Computed values

- Ta (tantalum) (Im-3m), interstitial N, under 1 bar of N2, if no compound forms: PBEsol on rescaled r2SCAN geometries (remark: the same calculation in r2SCAN missed its lab check on heats of solution; beyond the dilute limit, so only a formal value) log₁₀ ceq (dissolved N atoms per host atom, T = 100 °C) 33.2, log₁₀ ceq (dissolved N atoms per host atom, T = 400 °C) 16.6, log₁₀ ceq (dissolved N atoms per host atom, T = 800 °C) 9.0
- NbAl3 (I4/mmm), interstitial N, under 1 bar each of NH3 and H2, if no compound forms: DFT (r2SCAN) (remark: not checked against measurements) log₁₀ ceq (dissolved N atoms per host atom, T = 100 °C) -17.4, log₁₀ ceq (dissolved N atoms per host atom, T = 400 °C) -9.2, log₁₀ ceq (dissolved N atoms per host atom, T = 800 °C) -5.2
- Ag (silver) (Fm-3m), one nitrogen atom captured by a single vacancy, vacancies in equilibrium, under 1 bar each of NH3 and H2, if no compound forms: PBEsol on rescaled r2SCAN geometries (remark: not checked against measurements; a site further from the vacancy may bind it more) log₁₀ ceq (dissolved N atoms per host atom, T = 100 °C) -59.9, log₁₀ ceq (dissolved N atoms per host atom, T = 400 °C) -32.0, log₁₀ ceq (dissolved N atoms per host atom, T = 800 °C) -18.9